Computed values

crystal & system & functional & remark & lowest segregation energy, referenced to a substitutional site in bulk Al (negative values favour segregation) [eV] \\
\hline
Mg impurity at the fcc-Al Σ13(510)[001] STGB & 1 solute atom per 1.22 nm² & PBEsol & the same calculation in r2SCAN missed its lab check & -0.54 \\